First-principles data

- Sr2Sn (Pnma), (001) surface, 15.0 Å film: r2SCAN average nearest-neighbor distance 3.342 Å, extent of the slab's atomic coordinates along the surface normal 13.28 Å, closest atom–atom distance 3.298 Å
- fcc platinum(3 1 1) slab, 9.5 Å thin film: r2SCAN average nearest-neighbor distance 2.689 Å, extent of the slab's atomic coordinates along the surface normal 7.944 Å, closest atom–atom distance 2.654 Å
- YAgCuIn (F-43m), (110) surface, 4.8 Å film: r2SCAN average nearest-neighbor distance 2.778 Å, extent of the slab's atomic coordinates along the surface normal 3.078 Å, closest atom–atom distance 2.703 Å
- rhombohedral BaAu3Si(11-20) slab (R3m, rhombohedral), 10.1 Å thin film: r2SCAN average nearest-neighbor distance 2.599 Å
- orthorhombic RuWO5(1 1 0) slab (Pmma, orthorhombic), 6.7 Å thin film: r2SCAN average nearest-neighbor distance 1.792 Å, extent of the slab's atomic coordinates along the surface normal 6.088 Å, closest atom–atom distance 1.679 Å
- In4AlP4As (I-4m2), (100) surface, 6.2 Å film: PBEsol average nearest-neighbor distance 2.495 Å, extent of the slab's atomic coordinates along the surface normal 4.825 Å, closest atom–atom distance 2.358 Å
- tetragonal K2MgGeS4(1 0 0) slab (I-42m, tetragonal), 3.8 Å thin film: HSE06 average nearest-neighbor distance 2.504 Å, extent of the slab's atomic coordinates along the surface normal 2.213 Å, closest atom–atom distance 2.242 Å
- tetragonal Be2SnSiP4(1 0 0) slab (I-4, tetragonal), 7.8 Å thin film: r2SCAN average nearest-neighbor distance 2.202 Å, extent of the slab's atomic coordinates along the surface normal 7.184 Å, closest atom–atom distance 2.082 Å
- MgIrCoAl (F-43m), (110) surface, 8.4 Å film: PBEsol average nearest-neighbor distance 2.519 Å, extent of the slab's atomic coordinates along the surface normal 7.211 Å, closest atom–atom distance 2.461 Å
- cubic NaSr2O6I (Fm-3m, cubic): PBEsol (remark: doubtful) average nearest-neighbor distance 2.131 Å
- ZrMo4, (100) thin film, ≈7-Å-thick layer, film plane {210} in the underlying cubic frame, outermost Mo exchanged for Nb: PBEsol average nearest-neighbor distance 2.631 Å, vertical height h between the lowest and highest atoms 5.995 Å, distance from a substituent to the closest unsubstituted atom of the slab 2.544 Å
- monoclinic La2AgSi2(0 1 0) slab (C2/m, monoclinic), 4.4 Å thin film: PBEsol average nearest-neighbor distance 2.620 Å, extent of the slab's atomic coordinates along the surface normal 2.847 Å, closest atom–atom distance 2.345 Å
- rhombohedral Cu2Sb3(10-11) slab (R-3c, rhombohedral), 5.6 Å thin film: PBEsol average nearest-neighbor distance 2.545 Å, extent of the slab's atomic coordinates along the surface normal 4.065 Å, closest atom–atom distance 2.451 Å
- tetragonal Fe2Co(1 1 0) slab (I4/mmm, tetragonal), 7.9 Å thin film: r2SCAN average nearest-neighbor distance 2.401 Å, extent of the slab's atomic coordinates along the surface normal 5.994 Å, closest atom–atom distance 2.374 Å
- tetragonal NbRu5Si4(1 0 1) slab (P4/mmm, tetragonal), 8.6 Å thin film: r2SCAN average nearest-neighbor distance 2.414 Å, extent of the slab's atomic coordinates along the surface normal 7.950 Å, closest atom–atom distance 2.355 Å
- Ni2AgSi (P4/mmm), (110) surface, 5.8 Å film: r2SCAN average nearest-neighbor distance 2.395 Å, extent of the slab's atomic coordinates along the surface normal 3.991 Å, closest atom–atom distance 2.222 Å
- rhombohedral Cu7Al(11-20) slab (R-3m, rhombohedral), 6.4 Å thin film: r2SCAN average nearest-neighbor distance 2.448 Å, extent of the slab's atomic coordinates along the surface normal 5.723 Å, closest atom–atom distance 2.411 Å
- triclinic RbSbF3Br(0 1 0) slab (P-1, triclinic), 13.6 Å thin film: HSE06 average nearest-neighbor distance 2.278 Å, extent of the slab's atomic coordinates along the surface normal 12.04 Å, closest atom–atom distance 1.925 Å
- trigonal InGeS3 (P-31m, trigonal), 2D slab, layer number N = 1: HSE06+D3 average nearest-neighbor distance 2.308 Å, vertical height h between the lowest and highest atoms 3.368 Å, a-axis length 6.286 Å
- Ru3PtAl4 (R-3m), (11-20) surface, 6.3 Å film: r2SCAN average nearest-neighbor distance 2.543 Å, extent of the slab's atomic coordinates along the surface normal 4.298 Å, closest atom–atom distance 2.515 Å
- rhombohedral Pd3Ge4(11-20) slab (R-3m, rhombohedral), 3.9 Å thin film: r2SCAN average nearest-neighbor distance 2.433 Å, extent of the slab's atomic coordinates along the surface normal 2.129 Å, closest atom–atom distance 2.412 Å
- Mg2Si (P4/nmm), (100) surface, 10.3 Å film: r2SCAN average nearest-neighbor distance 2.645 Å, extent of the slab's atomic coordinates along the surface normal 8.642 Å, closest atom–atom distance 2.567 Å
- rhombohedral Pd2CuIn4(10-11) slab (R-3m, rhombohedral), 3.6 Å thin film: r2SCAN average nearest-neighbor distance 2.642 Å, extent of the slab's atomic coordinates along the surface normal 1.965 Å, closest atom–atom distance 2.620 Å
- cubic TaSi(0 0 1) slab (P213, cubic), 10.0 Å thin film: r2SCAN average nearest-neighbor distance 2.584 Å, extent of the slab's atomic coordinates along the surface normal 8.281 Å, closest atom–atom distance 2.559 Å
- orthorhombic Y3Pt(1 0 0) slab (Pnma, orthorhombic), 7.0 Å thin film: r2SCAN average nearest-neighbor distance 2.803 Å, extent of the slab's atomic coordinates along the surface normal 5.758 Å, closest atom–atom distance 2.734 Å
- rhombohedral InAl3Sb4(11-20) slab (R3m, rhombohedral), 4.4 Å thin film: HSE06 average nearest-neighbor distance 2.640 Å, extent of the slab's atomic coordinates along the surface normal 3.098 Å, closest atom–atom distance 2.611 Å
- tetragonal V4Pt5Au(1 1 0) slab (P4/mmm, tetragonal), 3.8 Å thin film: r2SCAN average nearest-neighbor distance 2.542 Å, extent of the slab's atomic coordinates along the surface normal 2.072 Å, closest atom–atom distance 2.445 Å
- tetragonal AgZn4(1 1 0) slab (I4/m, tetragonal), 13.0 Å thin film: r2SCAN average nearest-neighbor distance 2.646 Å, extent of the slab's atomic coordinates along the surface normal 11.92 Å, closest atom–atom distance 2.597 Å
- tetragonal Ir2PdGa3(1 0 1) slab (P4/mmm, tetragonal), 14.0 Å thin film: r2SCAN average nearest-neighbor distance 2.559 Å, extent of the slab's atomic coordinates along the surface normal 12.78 Å, closest atom–atom distance 2.461 Å
- hexagonal Sc3Pd2Al3Si(10-10) slab (P-62m, hexagonal), 6.1 Å thin film: r2SCAN average nearest-neighbor distance 2.633 Å, extent of the slab's atomic coordinates along the surface normal 4.658 Å, closest atom–atom distance 2.541 Å
- trigonal TiMo2(0001) slab (P-3m1, trigonal), 8.3 Å thin film: r2SCAN average nearest-neighbor distance 2.575 Å, extent of the slab's atomic coordinates along the surface normal 6.798 Å, closest atom–atom distance 2.454 Å
- tetragonal Hf2CrSi2(1 0 0) slab (P4/mbm, tetragonal), 12.8 Å thin film: PBEsol average nearest-neighbor distance 2.516 Å, extent of the slab's atomic coordinates along the surface normal 11.67 Å, closest atom–atom distance 2.401 Å